Simulation summary

Calculations on the band of the symmetric C-H stretch of CH3 bonded to N (4 modes per cell) at the reacting site before the step O-H* + O-Hf(C5H5)(NMe2)2* → (O)2Hf(C5H5)(NMe2)* + HNMe2 (earlier: HfCp(NMe2)3 binds at O-H and loses NMe2 as HNMe2) on amorphous SiO2 with a surface OH density of 4.1 nm⁻² (1.5 nm² per periodic cell) with rev-vdW-DF2 (remark: one small patch, and a learned potential made the glass) yield a mean length of the bonds involved in the stretch of 1.109 Å.
With r2SCAN+rVV10, we obtain for the reaction HfCl4 → HfCl3* + Cl* at a full inhibitor layer of ethanol (bound by EtOH → C2H5O* + ½ H2; 6.7 per nm²), less one molecule per cell, on clean TiN (100) facet (in-plane cell area 1.78 nm²) a Bader charge of the reacting Ti atom at the transition state of 1.90 e, a Bader charge of the reacting N atom at the transition state of -1.79 e, a Bader charge of the reacting Hf atom at the transition state of 2.54 e and a Bader charge of the reacting Cl atom at the transition state of -0.71 e.
Calculations on δ-Ni2Si(010) with a flat, clean surface (1×1 lateral periodicity) with LAK + Boltzmann transport (remark: the same calculation in r2SCAN missed its lab check on pure metals) yield a diffusivity of surface scattering, 1 - p (0 if perfectly specular) of 0.289, a ⟨Δρ·d⟩ per surface, average over current directions, thick film of 6.03 μΩ cm nm, a (ρ_film − ρ0)·t/2 for a thick film with two identical surfaces, j ∥ [100] of 5.69 μΩ cm nm, a (ρ_film − ρ0)·t/2 for a thick film with two identical surfaces, j ∥ [001] of 6.39 μΩ cm nm, a diffuse fraction (1 − p) for the unrelaxed atomic positions, 0 for mirror-like reflection of 0.330 and a (ρ − ρ_bulk)·d per surface of a thick film in the fully diffuse limit of 20.83 μΩ cm nm.
Calculations on a vacancy on Al's site in α-Al2O3 [R-3c] (charge -3, no free-carrier scattering, 1e20 defects/cm³) with PBEsol (partly with r2SCAN force constants) + T-matrix and Boltzmann transport (remark: the same calculation in r2SCAN missed its lab check on dopants that give free carriers; the defect's scattering is probably a little low; the change in the bonds probably reaches beyond the atoms calculated; a lower structure may have been missed; this charge state may not be the stable one) yield a phonon thermal conductivity normal to the c-axis at 300 K of 27.7 W/m·K and a lattice thermal conductivity along the c axis at 300 K of 27.6 W/m·K.